Calculated properties

We ran GGA-PBEsol on Ti substitution for Si at the (113) TB of C54 TiSi$_{2}$ (one antisite atom per 0.72 nm², with a the shortest axis and c the longest) (remark: not checked against measurements) and found that its energy of the solute at its most stable segregation site minus that on a substitutional site in bulk TiSi$_{2}$ is -1.79 eV.
When Ti replacing Si at the coherent interface between C54-TiSi$_{2}$(001) and O-terminated α-quartz SiO$_{2}$(0001) (substituting for Si 1.0 Å from the interface plane, towards the SiO2, one antisite atom per 0.59 nm², matched at 1:1 surface cells, rotated by 0.1°, SiO2 strained by -2.9% and -3.4%, with a the shortest axis and c the longest) is calculated with r²SCAN (remark: not checked against measurements; an idealized interface, with no sites tried inside the SiO2; the antisite atom relaxes over 1 Å off that site), the energy of the segregated solute minus that of the solute on a substitutional site in bulk TiSi$_{2}$ is -2.35 eV.